First-principles data

formula; symmetry; theory; remark; formation energy [eV per atom]
Ru2Co4Cu; R3m; r²SCAN; doubtful: it includes the strain energy of another functional's geometry; 0.2
La4Y4SnGe3C2; Amm2; r²SCAN; -; -0.9
Ni2Au2TeO6; C2/m; PBEsol; not the ground state; -0.6
PtWS2Se2; Pm; PET-OMat-S (machine-learned potential); doubtful: it includes the strain energy of another functional's geometry; -0.2
Ir3V; I4/mmm; LDA; -; -0.4
Ti2Sr2P2OF2; I4/mmm; SevenNet-l3i5 (machine-learned potential); -; -2.4
RhMoTi2; Fm-3m; PET-OMat-S (machine-learned potential); -; -0.5
BiTaSe4; C2/m; MS0; doubtful: it includes the strain energy of another functional's geometry; -0.5
Rh4ZrHf; F-43m; HSE06; -; -0.7
Sn6AuPd; R-3; PBEsol; -; -0.2
Ru6MnTa; P4/mmm; r²SCAN; doubtful; 0.0
Hg8Se3Te5; P3m1; WC; doubtful: it includes the strain energy of another functional's geometry; -0.2
Cu2Ta; I4/mmm; MACE-MPA-0 (machine-learned potential); -; 0.1
ZrSi5N8; I-4; vdW-DF3-opt2; -; -1.1
YC; Cmcm; RPA@r2SCAN; -; 0.0
Bi6In2N; Fm-3m; r²SCAN; -; 0.5